At the r2SCAN+D3(BJ) level, NaLiMgCl4 (space group P2/m, #10) shows a hole effective mass mh* harmonically averaged over directions of 1.472 mₑ, a highest zone-center phonon frequency of the computed cell of 352.0 1/cm and a mixing energy relative to Li2MgCl4 and Na2MgCl4 in the Cmmm structure of -1.012 meV/atom.

At the PBEsol level, Rh3Sn (space group I4/mmm, #139) (-2% (100) biaxial strain) shows a lowest zone-center optical phonon frequency (negative if imaginary) of 145.0 1/cm.